According to PBE0, TiSiO4 (Cmmm, no. 65) has a calculated energy gap of 3.3 eV.
At the HSE06 level, W4CuAgGa2 (Pm) (+1.5% biaxial strain in the (001) plane) shows an average volume per atom of 16 Å³ per atom.
At the r2SCAN+D3(BJ) level, β-PbO (-0.8% strain applied along the [001] axis) shows an effective mass of electrons of 0.35 m0.
According to r2SCAN-L, UZn2Ge2 (I4/mmm, no. 139) has a calculated energy gap of 0.0 eV.